Formula	Symmetry	Case	Method	Remark	Result
metal-ferroelectric-metal stack of (111)-oriented Pca2_1 Hf<sub>0.5</sub>Zr<sub>0.5</sub>O<sub>2</sub> and Ir(111) electrodes at zero bias	-	6 cation planes thick, ordered alloy, fcc Ir strained to fit the film, abrupt single-domain model, polarization counted from cubic fluorite, polarized from bottom to top, with one O vacancy just under cation plane 6 from the bottom (by its place in the cubic fluorite), on a site that is threefold in the bulk, one per 45 Å², neutral cell	RPBE on r²SCAN+rVV10 geometries	not checked against measurements; the vacancy moved to another sort of site, and these values are for that one	ΔE<sub>vac</sub> (ref. O<sub>2</sub>, 0 K, uncorrected) 2.72 eV
β-gallium sesquioxide	C2/m	Ti-H pair (Ti<sub>Ga</sub>–H<sub>i</sub>), charge +1, spin 1/2, on the Ga site with 6 O at a mean 2.00 Å, about C1 symmetry, nucleus: Ti with 6 O at 1.95 to 2.21 Å, part of the defect and with the most spin	HSE06	transition-metal guests' couplings missed their lab check; the orbital term is left out, and may be large	⁴⁷Ti anisotropic hyperfine coupling b (A∥ = a + 2b) 17.8 MHz
reaction Si(NH<sub>2</sub>)<sub>3</sub>(NHSiH<sub>3</sub>) + H<sub>2</sub>O<sub>2</sub> → NH<sub>3</sub> + Si(NH<sub>2</sub>)<sub>2</sub>(OOH)(NHSiH<sub>3</sub>) in aqueous solution	-	undissociated molecules at 1 mol/L in pure water, no explicit solvent	ωB97M-V/SMD//B3LYP-D4	checked against only a few measurements	Δ<sub>r</sub>G(25 °C) -36.3 kJ mol⁻¹; E<sub>el</sub>(products) − E<sub>el</sub>(reactants) -33.1 kJ mol⁻¹
amorphous In-Ga-Zn-O (In:Ga:Zn = 3:2:1)	-	H on metal at an O vacancy holding one H (charge -1; with two electrons trapped on metals)	LAK on r²SCAN geometries	such values missed their lab check, which had only other elements; a learned potential made the glass; most sites may ionize in a larger cell; some sites include a lasting rearrangement of the glass; most sites are probably less stable than at charge +1	average absolute value of C_Q(²H) across 32 sites 0.066 MHz; min. absolute ²H QCC (C_Q, 32 sites) 0.024 MHz; ²H C_Q magnitude (max. of 32 sites) 0.106 MHz; 1σ spread in the magnitude of C_Q(²H) across 32 sites 0.017 MHz; size of the quadrupole coupling C_Q of ²H, mean over the 3 sites where it's bonded to 2 Ga 0.071 MHz; ²H quadrupole coupling constant magnitude C_Q averaged over the 7 sites where the ²H bonds to 1 Ga and 1 Zn 0.079 MHz
amorphous SiO<sub>2</sub> with 4.1 OH groups/nm²	-	O atom (in C12H28HfO4; bonded to C and Hf; O-C 1.41 Å, O-Hf 1.94 Å) of reacted Hf(OiPr)4 (split into C9H21HfO3 (on O) and C3H7O (on Si)), coverage 0.34 per nm²	r²SCAN ΔSCF on r²SCAN+rVV10 geometries	not checked against measurements; one small patch, and a learned potential made the glass; the surface is metastable, as it has a lower form; other products may be lower	core-level O 1s binding-energy shift (relative to O bonded to C and Hf in gaseous Hf(OiPr)4) -0.69 eV; initial-state part of the O 1s shift (relative to O bonded to C and Hf in gaseous Hf(OiPr)4) -0.09 eV; final-state (screening) part of the O 1s shift (relative to O bonded to C and Hf in gaseous Hf(OiPr)4) -0.60 eV
reconstructed a-Al<sub>2</sub>O<sub>3</sub> surface with OH, further modified with 7.2 HCl per nm²	-	recoil ejection of HCl from the surface, kick along the outward normal to the group HCl as a whole, which has no covalent bonds to the surface and whose Cl is outermost, 1.11 nm² cell at 0 K	r²SCAN molecular dynamics	not checked against measurements; may be off, as the trajectory didn't conserve energy well; a learned potential made the glass	minimum recoil energy for ejection 0.318 eV; recoil-threshold to frozen-atom-removal energy ratio 0.87
clean Ir(111) single-crystal surface	-	ordered monolayer of the sulfonic acid C6H6O3S (R-SO3H → RSO3* + ½ H2, R = phenyl), 3.93 molecules per nm², 2 per cell	BEEF-vdW on rev-vdW-DF2 geometries	not checked against measurements	work function of the bare surface 5.71 eV
V_O–F complex near the a-Al<sub>2</sub>O<sub>3</sub>/1L-WSe<sub>2</sub> interface	-	1.7 Å into the amorphous Al2O3 from interface 1	HSE06+D3(BJ)	one site in one model; shallow levels aren't counted; includes a wider rearrangement of the stack	ground-state charge for an electron chemical potential at the VBM of monolayer WSe<sub>2</sub> 1 e; thermodynamically stable charge state q at E<sub>F</sub> = E<sub>c</sub> of monolayer WSe<sub>2</sub> -1 e
insertion reaction Ti(CH<sub>3</sub>)Cl<sub>3</sub> + SiCl<sub>2</sub> → Ti(SiCl<sub>2</sub>CH<sub>3</sub>)Cl<sub>3</sub> in the gas phase	-	-	PW6B95-D3(BJ)//ωB97X-D3(BJ)	the same calculation in ωB97M-V missed its lab check on transition metals' reaction enthalpies	ΔH<sub>rxn</sub> at 298 K -153.6 kJ mol⁻¹
wurtzite AlN	P63mc	Si on Al's site next to a vacancy of Al, net spin 2 μB at charge +2 and 3 μB at charge +1, in a metastable form at charge +2	HSE06	may be a broken-symmetry spin state; the spin is unsure; the pair isn't bound at some charges; such energies were too low in their lab check	vertical emission energy for recombination of a conduction band electron with the defect in charge state +2 4.74 eV; vertical optical ionization energy, hole to the valence band, initial charge state +2 0.85 eV
a free-standing (111) film of 6 cation layers cut from polar orthorhombic (Pca21) ZrO2	-	polar axis c, with 1 × (OH⁻ added on the positive face and H⁺ added on the negative face), doped with 1 Ti for Zr per 46 Å² cell, dopants in the outermost cation layer at the polarization's negative face	PBEsol on r²SCAN+rVV10 geometries	not checked against measurements; sensitive to the arrangement of H	doping-induced change in the vacuum level difference (positive polar surface minus negative polar surface) -0.11 eV
gas-phase dissociative ionization e⁻ + V(NHMe)4 → V(NHMe)3⁺ + NHMe + 2 e⁻	-	-	B2GP-PLYP-D3(BJ)//ωB97X-D3(BJ)	not checked against measurements	0 K thermochemical limit for the reaction 9.29 eV
perovskite BaZrO<sub>3</sub> with 1 Ba replaced by La and 1 O by N in a supercell of 8 formula units	-	lowest arrangement found, stress-free, space group C2, pseudocubic axes a ≤ b ≤ c	r²SCAN+rVV10	not checked against measurements; functionals disagree on whether it's polar; includes local shifts around the defects	mean Zr polar displacement ⟨u<sub>a</sub>⟩ 0.014 Å; site-averaged Zr polar displacement δ<sub>b</sub> 0.014 Å; c component of the average Zr polar displacement 0.000 Å; formal-charge ionic polarization 5.0 μC/cm2
carborundum (SiC)	P6<sub>3</sub>mc	vanadium on the silicon sublattice at the Si core of a basal 90° Shockley partial, 4H polytype, Burgers vector 1/3⟨1-100⟩, line along ⟨11-20⟩, glide plane (0001), core structure: glide set, with the single-period reconstruction, one defect per 12.3 Å of line	r2SCAN	-	distance between V and its closest neighboring atom at the core, charge 0 1.90 Å; Loewdin partial charge of the vanadium atom at the dislocation core, for overall defect charge 0 1.01 e; Hirshfeld magnetic moment of V at the dislocation core in charge state 0 1.02 μB; distance from the dislocation core center to the most stable site, q = 0 1.1 Å; percentage excess in Voronoi volume, in the pristine core, at its preferred site in charge state 0 10.5 %
zinc-blende gallium monophosphide	F-43m	Mg-Zn pair (MgGa–ZnGa), charge -1, spin 1/2, about Cs symmetry, nucleus: Zn with 4 P at 2.34 to 2.40 Å, part of the defect, 2.36 Å from the atom with the most spin	HSE06	probably depends on the cell's size	⁶⁷Zn quadrupolar coupling constant C<sub>Q</sub> 14.6 MHz; electric field gradient asymmetry parameter 0.30; local spin population from Voronoi analysis 0.030 electrons; net s-electron spin within the atom's projector augmented-wave sphere -0.004 electrons; p-orbital spin population in the atom's PAW sphere 0.012 electrons; d-projected spin magnetization within the atom's PAW sphere 0.013 electrons
amorphous ternary oxide containing indium and gallium in a mole ratio of 1 to 5	-	O atom (bonded to 3 Ga; 2.57 Å from the defect) at an O vacancy with two H 4.0 and 5.8 Å away (charge +2; as one H on metal and a hydroxyl; the missing O was bonded to 3 Ga; the metals nearest to the vacant site are Ga at 2.1 Å, Ga at 2.2 Å, Ga at 2.6 Å, Ga at 2.8 Å and Ga at 3.0 Å)	r2SCAN	such values missed their lab check; a learned potential made the glass; includes a lasting rearrangement of the glass	¹⁷O NMR quadrupolar coupling parameter C_Q 5.28 MHz; quadrupolar asymmetry parameter η<sub>Q</sub> 0.50
zero-bias MIM junction of FE ZrO<sub>2</sub>(111) (Pca2_1) with Ru(0001) on both sides	-	6 cation planes thick, hcp Ru strained to fit the film, abrupt single-domain model, polarization counted from cubic fluorite, with 1 O added for each outermost cation at its top interface, polarized toward the top interface	RPBE on r²SCAN+rVV10 geometries	not checked against measurements	out-of-plane electric field in the film (negative when opposite to the polarization) 3.0 MV/cm
hexagonal lanthanum sesquioxide	P-3m1	Y-Zr pair (YLa–ZrLa), charge 0, spin 1/2, about Cs symmetry	HSE06	this charge is never the stable one	total lanthanum spin population 0.35 electrons; total oxygen spin population 0.47 electrons; total yttrium spin population 0.00 electrons; total zirconium spin population 0.18 electrons
tetragonal (P42/nmc) Hf<sub>0.5</sub>Zr<sub>0.5</sub>O<sub>2</sub> with N on 3.12% and F on 3.12% of the anion sites	-	stress-free, one quasi-random Hf16Zr16O60N2F2 cell	PBEsol	the same calculation in r2SCAN+rVV10 missed its lab check; the tetragonal cell is distorted, and is tetragonal only on average	mean strain-clamped static permittivity, electronic plus ionic 43.0; smallest principal static relative permittivity, strain-clamped 21.0; median principal value of the static relative permittivity tensor, constant strain 44.5; largest eigenvalue of the static dielectric tensor at fixed strain 63.4
titanium trialuminide (TiAl<sub>3</sub>)	I4/mmm	D022 structure, in tension along [110], other stresses relaxed	r2SCAN	run without spin, though a magnetic state lies lower at the highest stress	relative change in volume ΔV/V<sub>0</sub> under 15% tensile strain 10.5 %; relative change in volume ΔV/V<sub>0</sub> under 17.5% tensile strain 11.7 %; relative change in volume ΔV/V<sub>0</sub> under 20% tensile strain 12.5 %
gaseous SnMe2(NH2)	-	name: amidodimethyltin	binary-encounter-Bethe (BEB) theory on G0W0 levels//ωB97X-D3(BJ)	this method missed its lab check	maximum total ionisation cross section by electron impact 14.1 Å²
[La(C<sub>6</sub>H<sub>4</sub>O<sub>2</sub>)<sub>2</sub>(H<sub>2</sub>O)<sub>5</sub>]⁻ dissolved in water	-	distorted capped square antiprismatic, singlet, ligand bound by 4 phenolic O; ligand, in any protonation state: catecholate	B3LYP-D4/C-PCM with no outer waters	-	shortest bond length from La to the ligand's phenolic O 2.497 Å; longest bond length from La to the ligand's phenolic O 2.560 Å; shortest lanthanum–water bond length 2.722 Å; length of the longest lanthanum–water bond 2.836 Å
zinc-blende BP	F-43m	In on B's site, neutral	r²SCAN + T-matrix	not checked against measurements	first (lowest) phonon-scattering resonance frequency, from phase shifts, whether sharp or broad 3.5 THz
LaF<sub>3</sub>(0001) surface	-	ligand transfer F* + B(OCH3)3 → OCH3* + BF(OCH3)2, which hands OCH3 to a top La atom (originally bonded to 9 F), 1.33 nm² cell	HSE06-D3(BJ)//r²SCAN+rVV10	r2SCAN+rVV10 missed its lab check on barriers; a higher saddle may lie on the way; a lower path may exist; the saddle covers only a later part of the step	intrinsic activation energy (relative to the adsorbed reactant) 1.25 eV; ΔE<sub>TS</sub> (relative to the separated reactants) 0.03 eV